Calculated properties

cubic NiGe2 (Fm-3m), on the lattice of NiSi2 | WC | density of states within about 0.2 eV of the Fermi level 0.310 states/eV per atom | mean Fermi velocity 8.062 10⁵ m/s | largest spin moment on one atom 0.000 μB
cubic MgGdCu2 (Fm-3m) | HISS | density of states within about 0.2 eV of the Fermi level 0.401 states/eV per atom | spin polarisation near the Fermi level -8.23 % | shear modulus (Hill average) 26.64 GPa | Young's modulus (Hill average) 70.37 GPa | elastic constant C11 103.8 GPa | elastic constant C12 46.18 GPa
orthorhombic Ti3Nb3Si4 (Amm2) | SCAN | density of states within about 0.2 eV of the Fermi level 0.363 states/eV per atom
MoAlB MAB phase (Cmcm) | PBEsol | density of states within about 0.2 eV of the Fermi level 0.236 states/eV per atom | Drude plasma energy (mean over directions) 3.139 eV | resistivity times mean free path, ρλ (mean over directions) 23.81 10⁻¹⁶ Ω m²
inverse Heusler Mn2RuSn (F-43m), -0.5% biaxial strain in the (111) plane | BEEF-vdW | density of states within about 0.2 eV of the Fermi level 1.020 states/eV per atom | mean Fermi velocity 2.049 10⁵ m/s | spin polarisation near the Fermi level -51.77 % | largest spin moment on one atom 3.463 μB
tetragonal SrCdO2 (P4/mmm) | MS-PBEl | density of states within about 0.2 eV of the Fermi level 0.092 states/eV per atom
hexagonal Pt3In (P6_3/mmc) | r2SCAN+rVV10 | density of states within about 0.2 eV of the Fermi level 0.795 states/eV per atom
tetragonal Hf3C2N (I4/mmm) | r2SCAN | density of states within about 0.2 eV of the Fermi level 0.181 states/eV per atom | Drude plasma energy (mean over directions) 5.787 eV | Drude plasma energy (in the basal plane) 5.859 eV | Drude plasma energy (along c) 5.640 eV | resistivity times mean free path, ρλ (mean over directions) 13.68 10⁻¹⁶ Ω m² | resistivity times mean free path, ρλ (in the basal plane) 13.36 10⁻¹⁶ Ω m²
W2TiSiC4 (P3m1), -1% biaxial strain in the (0001) plane | BEEF-vdW | density of states within about 0.2 eV of the Fermi level 0.479 states/eV per atom | energy relative to the unstrained cell 2.366 meV/atom | mean in-plane stress, positive in tension -3.093 GPa
hexagonal La2Ni3Sn (P-6m2), on the lattice of La2Ni3Ge | HISS | density of states within about 0.2 eV of the Fermi level 0.461 states/eV per atom
Zn3Sc2Os (P4/mmm), on the lattice of Mg3Sc2Os | WC | density of states within about 0.2 eV of the Fermi level 0.419 states/eV per atom
InGaPSb (Pmn21), on the lattice of InGaAsSb | PBEsol | density of states within about 0.2 eV of the Fermi level 0.035 states/eV per atom
hexagonal VCoGe (P6_3/mmc), -1.6% biaxial strain in the (0001) plane | AM05 (remark: doubtful: the average over energy may be far from the value at the Fermi level itself, and can even change the other way) | density of states within about 0.2 eV of the Fermi level 1.052 states/eV per atom
monoclinic IrSnTe4 (C2/m) | LDA | density of states within about 0.2 eV of the Fermi level 0.416 states/eV per atom
hexagonal CaCuSb (P6_3/mmc), on the lattice of CaCuAs | MS0 | density of states within about 0.2 eV of the Fermi level 0.235 states/eV per atom
Pd2Cu3In (P-62m) | HSE06 | density of states within about 0.2 eV of the Fermi level 0.279 states/eV per atom
cubic TiIrCoAl (F-43m), at 16 GPa | PBEsol (remark: doubtful: the average over energy may be far from the value at the Fermi level itself, and can even change the other way) | density of states within about 0.2 eV of the Fermi level 0.426 states/eV per atom | spin polarisation near the Fermi level 51.33 %
HfTi2Ru (P4/mmm) | r2SCAN | density of states within about 0.2 eV of the Fermi level 1.025 states/eV per atom | mean Fermi velocity 3.132 10⁵ m/s | Drude plasma energy (mean over directions) 4.450 eV | Drude plasma energy (in the basal plane) 4.778 eV | Drude plasma energy (along c) 3.709 eV | resistivity times mean free path, ρλ (mean over directions) 9.734 10⁻¹⁶ Ω m²
rhombohedral Hf2WAl3 (R-3m) | HSE06 | density of states within about 0.2 eV of the Fermi level 0.439 states/eV per atom | shear modulus (Hill average) 105.3 GPa | Young's modulus (Hill average) 257.2 GPa | elastic constant C11 277.6 GPa | elastic constant C12 83.11 GPa | elastic constant C13 93.87 GPa
tetragonal LaAg2 (I4/mmm) | MS2 | density of states within about 0.2 eV of the Fermi level 0.619 states/eV per atom | mean Fermi velocity 4.977 10⁵ m/s
tetragonal CaAgCu (P4/nmm), on the lattice of CaMgCu | r2SCAN+rVV10 | density of states within about 0.2 eV of the Fermi level 0.423 states/eV per atom
Ta2AlC MAX phase (P6_3/mmc), +2.4% biaxial strain in the (10-10) plane, other dimensions held | PBEsol+SOC | density of states within about 0.2 eV of the Fermi level 0.394 states/eV per atom
cubic VW (Fd-3m), +0.75% biaxial strain in the (111) plane | PBEsol | density of states within about 0.2 eV of the Fermi level 0.880 states/eV per atom | mean Fermi velocity 5.210 10⁵ m/s | energy relative to the unstrained cell 1.647 meV/atom | mean in-plane stress, positive in tension 2.401 GPa
rhombohedral PdCo2Sn4 (R-3m) | LDA | density of states within about 0.2 eV of the Fermi level 0.607 states/eV per atom
Sn2SiC (P3m1), +2% uniaxial strain along [0001] | rSCAN | density of states within about 0.2 eV of the Fermi level 0.174 states/eV per atom | mean Fermi velocity 3.623 10⁵ m/s
trigonal NbTi2SiC4 (P3m1) | WC | density of states within about 0.2 eV of the Fermi level 0.327 states/eV per atom
In4AuSb5 (R3m) | AM05 | density of states within about 0.2 eV of the Fermi level 0.429 states/eV per atom
L12 VIr3, +3% uniaxial strain along [001] | HSE06 | density of states within about 0.2 eV of the Fermi level 0.351 states/eV per atom | mean Fermi velocity 6.465 10⁵ m/s | uniaxial stress, positive in tension 13.63 GPa
L1₂-ordered Pd3Ag, -0.75% biaxial strain in the (001) plane | MN12-SX | density of states within about 0.2 eV of the Fermi level 0.580 states/eV per atom
tetragonal Ni2CuAl (I4/mmm) | LDA | density of states within about 0.2 eV of the Fermi level 0.314 states/eV per atom | mean Fermi velocity 6.964 10⁵ m/s
tetragonal PdCuMg2 (P4/mmm) | rMS-RPBEl (remark: doubtful) | density of states within about 0.2 eV of the Fermi level 0.305 states/eV per atom | mean Fermi velocity 9.392 10⁵ m/s
L11 PtPd (R-3m) | r2SCAN | density of states within about 0.2 eV of the Fermi level 1.817 states/eV per atom | mean Fermi velocity 3.516 10⁵ m/s